Simulation summary

Within DFT (r2SCAN), an isolated Hf solute atom in Co3Pd [P63/mmc, no. 194] is found to have a dilute heat of solution of Hf of -0.54 eV, a solution enthalpy ΔH_sol of Hf at the solid solubility limit of 3.24 eV and a V(cell with one Hf solute) − V(pristine cell) of 10.0 Å3.
Within DFT (r2SCAN), the (031) surface of Lu3Pd [Pnma] is found to have a surface formation energy of 1.21 J/m2.
BaZnOS [Cmcm, no. 63] was studied in DFT (r2SCAN), where its calculated density equals 5.33 g/cm^3, its formation energy with respect to competing phases equals -22 meV/atom and its E_coh equals 4.38 eV atom⁻¹.
Au2(SeO3)2(SeO4) [Cmc21, no. 36] was studied in hybrid DFT (HSE06), where its calculated smallest direct gap equals 2.81 eV and its calculated band gap in the presence of spin-orbit coupling equals 2.78 eV.
Within DFT (r2SCAN), DyHO [R-3m, no. 166] is found to have an ion-clamped dielectric constant (r²SCAN) of 4.40.
Ca3Mo2O7 [Cc, no. 9] was studied in r2SCAN+U, where its calculated smallest direct gap equals 1.50 eV and its calculated band gap in the presence of spin-orbit coupling equals 1.46 eV.
The (0001) face of Bi2SnSe4 [R-3m, no. 166] was studied in DFT (r2SCAN), where its surface formation energy equals 0.04 J/m2.
The (20-1) face of Ti5Te8 [C2/m, no. 12] was studied in DFT (r2SCAN), where its surface formation energy equals 0.40 J/m2.
Within r2SCAN+rVV10, the (121) face of Zr2In3 [P4/m, no. 83] is found to have a surface formation energy of 1.38 J/m2.
Within DFT (r2SCAN), the neutral V_Cu defect in ordered CuGa0.5Al0.5Se2 [I-4, no. 82] (Cu-rich conditions) is found to have an E_f of 0.23 eV.
Within the study of a defect (r2SCAN, along one configuration coordinate), the Ca_In defect in c-In2O3 is found to have a full width at half height of the defect luminescence band at 300 K of 0.59 eV and a Huang-Rhys factor of the defect of 20.1.
AgGa5Se4S4 [P-42m] was studied in derived from HSE06, and from the study of self-trapping (r2SCAN, with the carrier's self-interaction removed), with any spin-orbit correction, where its calculated band gap (including any spin-orbit correction) minus the self-trapped hole level depth equals 1.30 eV.